Computed values

crystal  space group  case  theory  remark  result
aqueous conversion of [Ru(S2O3)(H2O)5]⁺ (octahedral, doublet, ligand bound by 1 S) to [Ru(S2O3)(H2O)4]⁺ (octahedral, doublet, ligand bound by 1 S and 1 sulfuryl O)  -  balanced by liquid water; ligand, in any protonation state: thiosulfate  LC-ωPBE-D3(BJ)/SMD//B3LYP-D4 with no outer waters  not checked against measurements  standard Gibbs energy change at 25 °C 4.2 kJ/mol
TiN(111), with a full layer of O in the places of the next N, and H on one O in three  -  C atom (bonded to H and 2 C) of intact adsorbed hexafluoroacetylacetone (enol), coverage 1.08 per nm²  r²SCAN ΔSCF on r²SCAN+rVV10 geometries  its lab check passed, but had no case like this; an idealized termination; a bond of the surface opens  binding energy E<sub>b</sub> of the carbon 1s level with respect to the Fermi energy after calibration to one experimental line 284.82 eV
an extra Na atom in amorphous TiO2  -  charge +1, mean over cells  PBEsol on r²SCAN geometries  not checked against measurements; a learned potential made the glass  activation barrier for moving 10 Å from the ground-state site 2.26 eV
AlN  P6<sub>3</sub>mc  basal-plane full screw dislocation, Burgers vector 1/3⟨11-20⟩, line along ⟨11-20⟩, core structure: shuffle set, in the middle of a six-membered ring, dipole array with cores 15 Å apart  HSE06 on r²SCAN geometries  not checked against measurements  E/L (core + elastic) 1.543 eV/Å